Computed values

Q: What does HSE06 give for Zn2Si2As3P (space group C2)?
A: The computed minimum vertical gap between the valence and conduction bands is 1.76 eV and the computed band gap including spin-orbit coupling is 1.71 eV.